Simulation summary

r²SCAN+D4 run on monoclinic MoHgO4 (P2/c, monoclinic) finished: enthalpy of formation = -1.6 eV atom⁻¹
DFT-r2SCAN run on hexagonal NiAcSb (P6_3/mmc, hexagonal) finished: enthalpy of formation = -0.9 eV atom⁻¹
DFT-r2SCAN run on BaAlSn (P-6m2) finished: enthalpy of formation = -0.6 eV atom⁻¹
r²SCAN+rVV10 run on cubic In2ScLiBr6 (Fm-3m, cubic) finished: enthalpy of formation = -1.4 eV atom⁻¹